Crystal	Case	Method	Remark	¹¹⁵In nuclear quadrupole coupling constant (C_Q) [MHz]
a-InGaZnO₄ cooled at a rate of 3 × 10¹² K/s	In atom (bonded to 5 O; 3.43 Å from the defect) at interstitial H (charge +1; as a hydroxyl; nearest metals Ga at 2.5 Å, Ga at 2.5 Å, In at 2.7 Å, In at 2.7 Å and In at 3.0 Å)	LAK on r2SCAN geometries	such values missed their lab check, which had only other elements; a learned potential made the glass	305